- the reaction CH3CH(CH3)O* → CH3C(CH3)O* + H* on Ir(111): harmonic transition-state theory on optB88-vdW//rev-vdW-DF2 (remark: the same calculation in rev-vdW-DF2 missed its lab check on barriers) log10 of the rate constant of the forward reaction in s⁻¹ at 200 °C 11.7, log10 of the rate constant of the forward reaction in s⁻¹ at 300 °C 11.9, log10 of the rate constant of the forward reaction in s⁻¹ at 400 °C 12.1, log10 of the reverse reaction rate per site in s⁻¹ at unit coverages and 300 °C 9.7
- the reaction cyclo[C(CHCH)CHCHCHCH]* → cyclo[C(CHC)CHCHCHCH]* + H* on Mo(110): harmonic transition-state theory on rev-vdW-DF2 (remark: this method missed its lab check on barriers) log10 of the rate constant of the forward reaction in s⁻¹ at 200 °C 7.3, log10 of the rate constant of the forward reaction in s⁻¹ at 300 °C 8.4, log10 of the rate constant of the forward reaction in s⁻¹ at 400 °C 9.1, log10 of the reverse reaction rate per site in s⁻¹ at unit coverages and 300 °C 5.4
- the reaction CCHCHCHC* → CCHCHCC* + H* on Al/Sc-terminated Al3Sc(111): harmonic transition-state theory on optB88-vdW//rev-vdW-DF2 (remark: the same calculation in rev-vdW-DF2 missed its lab check on barriers; a much lower path may exist) log10 of the rate constant of the forward reaction in s⁻¹ at 200 °C 1.2, log10 of the rate constant of the forward reaction in s⁻¹ at 300 °C 3.3, log10 of the rate constant of the forward reaction in s⁻¹ at 400 °C 4.8, log10 of the reverse reaction rate per site in s⁻¹ at unit coverages and 300 °C 5.2
- the reaction SiCl2OH* → SiCl2* + OH* on Mo/Si-terminated tetragonal MoSi2(110): harmonic transition-state theory on optB88-vdW//rev-vdW-DF2 (remark: the same calculation in rev-vdW-DF2 missed its lab check on barriers) log10 of the rate constant of the forward reaction in s⁻¹ at 200 °C 5.6, log10 of the rate constant of the forward reaction in s⁻¹ at 300 °C 6.7, log10 of the rate constant of the forward reaction in s⁻¹ at 400 °C 7.6, log10 of the reverse reaction rate per site in s⁻¹ at unit coverages and 300 °C 11.7